Computed values

Formula, Symmetry, Theory, Reflectivity at 450 nm [%], Reflectivity at 550 nm [%], Reflectivity at 633 nm [%], Reflectivity at 650 nm [%]
BaPt2SnSb, P21/m, r2SCAN, 40, 51, 62, 62
Li2CuAl2, R-3m, r2SCAN, 56, 56, 49, 47
IrSnBi, F-43m, r2SCAN, 44, 55, 53, 54
SrNiGa₃, "Cmcm, no. 63", r2SCAN, 46, 57, 61, 62
Sc₂Ni₅AlB₂, "P4/mbm, no. 127", r2SCAN, 39, 42, 48, 49
TiCrGaC, "P6̄m2, no. 187", r2SCAN, 45, 52, 53, 52
CaInAs, "P4/nmm, no. 129", r2SCAN+rVV10, 33, 37, 37, 36
ScPd₉Bi₂, "P4/mmm, no. 123", r2SCAN, 61, 63, 62, 61
TaCoRhGa, "F4̄3m, no. 216", r2SCAN, 49, 54, 49, 49
Ni3PtAl4, R3, r2SCAN, 50, 47, 44, 44
Ta₂C, "Pnnm, no. 58", r2SCAN, 47, 48, 50, 50
HfZrPdAg, "P4mm, no. 99", r2SCAN, 53, 49, 52, 54
In₅Ga₆, "C2/m, no. 12", r2SCAN, 87, 86, 86, 86
YPd3Au4, Immm, r2SCAN, 52, 52, 51, 51
HfAgZn, P4/nmm, r2SCAN, 63, 60, 56, 57
Ti₃NbIn₂, "P4/mmm, no. 123", r2SCAN, 48, 52, 54, 54
La₂Rh₅Ga₄, "Fmmm, no. 69", r2SCAN, 51, 52, 56, 57
LaNi₂Zn₁₀, "Fmmm, no. 69", r2SCAN, 64, 63, 62, 62
Nb₅B₂Sb, "I4/mcm, no. 140", r2SCAN, 46, 52, 53, 53
SrY₂Pt₉, "R3̄m, no. 166", r2SCAN, 55, 60, 63, 62
Sr₃Ca₂Pd₂, "C2/m, no. 12", r2SCAN, 40, 59, 66, 67
LaNiZn, "P6̄2m, no. 189", r2SCAN, 57, 58, 60, 59
LaCoRuP2, I-4m2, r2SCAN, 46, 49, 50, 51
Zr₂FeZn₃, "R3̄m, no. 166", r2SCAN, 47, 53, 59, 60
Hf₃Sn, "Pm3̄m, no. 221", r2SCAN, 50, 47, 63, 64
TiVGeC, "P6₃mc, no. 186", r2SCAN, 46, 49, 48, 48
Sm-type Li, -, r2SCAN, 94, 94, 94, 93
Hf₂TiB₂, "Immm, no. 71", r2SCAN, 48, 53, 51, 52
ScTi2Co2, P4/mbm, r2SCAN, 56, 53, 52, 52
Hf₄InGeC₂, "P6̄m2, no. 187", r2SCAN, 46, 50, 54, 54
Au₃AlBi₂, "Pm, no. 6", r2SCAN, 73, 74, 73, 72
Y4NiGa12, Im-3m, r2SCAN, 65, 67, 65, 64